DFT results

Bi4Te3Se3, sheet, +1.5% biaxial strain in its plane; MACE-MPA-0 (machine-learned potential); E_strain 3.085 meV/atom; average in-plane stress (tensile positive) 0.985 N/m
Sn₂GePb (P3m1), -2% uniaxial deformation along [0001]; rev-vdW-DF2 (remark: doubtful); E_strain 2.712 meV/atom
ordered W₀.₅Mo₀.₅Se₂ (P6̄m2), biaxially strained by +1.2% in the (0001) plane; PET-OMAD-S+D3(BJ) (machine-learned potential); E_strain 4.110 meV/atom; average in-plane stress (tensile positive) 2.859 GPa
YSc₃O₆ (R3), biaxially strained by +1.5% in the (112̄0) plane; PET-OMat-S (machine-learned potential); E_strain 4.437 meV/atom; average in-plane stress (tensile positive) 3.616 GPa
Na2PdC2 (P-3m1), -2% biaxial strain in the (0001) plane; DFT (PBEsol); E_strain 3.326 meV/atom; average in-plane stress (tensile positive) -1.473 GPa
ordered In₀.₂₅Al₀.₇₅As (R3m), biaxially strained by +1.6% in the (0001) plane; SevenNet-l3i5 (machine-learned potential); E_strain 4.699 meV/atom; average in-plane stress (tensile positive) 1.843 GPa
V₄CN₃ (Pm3̄m), -1.2% uniaxial deformation along [001]; GFN1-xTB (tight binding); E_strain 0.641 meV/atom; uniaxial stress (+ tensile, − compressive) -3.297 GPa
zinc-blende CdTe, biaxially strained by +0.5% in the (110) plane; DFT (PBEsol); E_strain 0.269 meV/atom; average in-plane stress (tensile positive) 0.331 GPa